First-principles data

Crystal & Space group & Functional & net magnetization [μ_B/atom] \\
\hline
AgAlGeSe$_4$ & I$\bar{4}$, #82 & r2SCAN+rVV10 & 0.00 \\
LiBeGe$_2$P & P3m1, #156 & r2SCAN & 0.00 \\
PdZr$_2$Se$_4$ & Pm, #6 & r2SCAN & 0.00 \\
olivine-type Cd$_2$GeO$_4$ & Pnma, #62 & r2SCAN & 0.00 \\
MoH & P63/mmc & r2SCAN & 0.00 \\
Nb$_6$Mo$_2$C$_7$ & P4$_3$32, #212 & r2SCAN & 0.00 \\
NH4I & P4/nmm & r2SCAN+D4 & 0.00 \\
Sr$_2$CaAl$_3$ & R$\bar{3}$m, #166 & r2SCAN & 0.17 \\